{"formula": "rhombohedral BaTiO3(11-20) on a cubic Y2Ti2O7(110) substrate, lattice match 2", "xc": "r2SCAN+rVV10", "work of interfacial separation [J/m²]": 1.30, "minimum distance across the interface d_min [angstrom]": 1.79, "interfacial dipole [eV]": 0.0349}
{"formula": "orthorhombic KO(010) on a monoclinic ZrO2(11-1) substrate", "xc": "r2SCAN+rVV10", "work of interfacial separation [J/m²]": 0.727, "minimum distance across the interface d_min [angstrom]": 2.02, "interfacial dipole [eV]": -2.42}